DFT results

Compound	Symmetry	Case	Functional	Result
rhombohedral ZnRh3La2	R-3m, no. 166	La_Rh^0 center, supercell of 24 atoms	r2SCAN meta-GGA	N(E) within ~0.4 eV of EF 0.540 states/eV per atom
tetragonal Pd2Nb3	I4/mmm, no. 139	V_Pd^0 center, supercell of 25 atoms	HSEsol	N(E) within ~0.4 eV of EF 0.644 states/eV per atom
monoclinic Mo5WTa6	C2/m, no. 12	Ti_Mo center (site 3 of 3), 1 out of 10	HSE12s	N(E) within ~0.4 eV of EF 0.675 states/eV per atom
alpha-tungsten diphosphide	-	-	optB88-vdW	N(E) within ~0.4 eV of EF 0.335 states/eV per atom
hexagonal scandium monotelluride	P63/mmc, no. 194	-	HSE06 hybrid DFT	N(E) within ~0.4 eV of EF 0.481 states/eV per atom
tetragonal ordered Ta1.5Nb0.5VC3	P4mm, no. 99	-	HSE06 hybrid DFT	N(E) within ~0.4 eV of EF 0.342 states/eV per atom
cubic GaPdRhMg	F-43m, no. 216	V_Pd^0 center, supercell of 32 atoms	GGA-PBEsol	N(E) within ~0.4 eV of EF 0.363 states/eV per atom
Cu6BiO8	Fm-3m	neutral Bi interstitial, 30-atom cell	HSE12s	N(E) within ~0.4 eV of EF 0.499 states/eV per atom
tetragonal Ga2Cu4MnTi	P4/mmm, no. 123	Hf_Ti center, 1 out of 4	r²SCAN+rVV10	N(E) within ~0.4 eV of EF 0.320 states/eV per atom; spin polarization near the Fermi level 10.04 %; total magnetization of the cell 16.34 μB; largest atomic spin magnetic moment 3.933 μB
Sr2HfPt4Ge3	C222	Au substituting for Pt (site 1 of 3), 1 in 12	r²SCAN+rVV10	N(E) within ~0.4 eV of EF 0.521 states/eV per atom
rhombohedral Ti2SbS	R3m, no. 160	As_Sb center, 1 out of 16	GGA-PBEsol	N(E) within ~0.4 eV of EF 0.673 states/eV per atom
tetragonal FeScGe	P4/nmm, no. 129	Co_Fe center, 1 out of 8	HSE06 hybrid DFT	N(E) within ~0.4 eV of EF 0.328 states/eV per atom; spin polarization near the Fermi level -38.49 %; total magnetization of the cell 21.04 μB; largest atomic spin magnetic moment 2.995 μB
tetragonal Ag2Pd9Sc	P4/mmm, no. 123	-	HSEsol	N(E) within ~0.4 eV of EF 0.615 states/eV per atom
orthorhombic Ni2TaHf3	Fmm2, no. 42	-	r2SCAN meta-GGA	N(E) within ~0.4 eV of EF 0.938 states/eV per atom
cubic SnRu2Zr	Fm-3m, no. 225	V_Sn^0 center, supercell of 32 atoms	GGA-PBEsol	N(E) within ~0.4 eV of EF 0.650 states/eV per atom
triclinic Al3Ba2	P-1, no. 2	-	r2SCAN meta-GGA	N(E) within ~0.4 eV of EF 0.551 states/eV per atom